First-principles data

Task: estimate the LDA result for AlB₂N₃ (Cm, monoclinic) (at 7.5 GPa).
Answer: volume per atom 8.1 Å³/atom